Calculations on an F atom (in C5HF6O2, which has no bond to the surface; bonded to C; one of 6 alike) of reacted hexafluoroacetylacetone (enol) (split into C5HF6O2 (with no bond to the surface) and H (on O)) on α-Al₂O₃ (0001) (hydroxylated, bridging OH: 15.3 nm⁻²) (surface concentration Γ = 0.73 nm⁻²) with r2SCAN on r2SCAN+rVV10 geometries (remark: other products may be lower) yield a ground-state Bader charge of F of -0.67 e, a final-state partial charge on F from Bader analysis, including the charge of the core hole of 0.07 e, a change in adsorbate Bader electron population from the ground state to the core-hole state (overestimates electron transfer) of 0.05 and an initial-state ΔBE(F 1s) range across like atoms (max − min) of 0.21 eV. Calculations on an F atom (bonded to Ir of the surface; one of 3 alike) of reacted ClF3 (split into Cl (on Ir) and 3 × F (on Ir)) on Ir(111) (clean surface) (surface concentration Γ = 0.98 nm⁻²) with r2SCAN on r2SCAN+rVV10 geometries (remark: other products may be lower) yield a ground-state Bader charge of F of -0.58 e, a final-state partial charge on F from Bader analysis, including the charge of the core hole of 0.01 e and a change in adsorbate Bader electron population from the ground state to the core-hole state (overestimates electron transfer) of 0.49.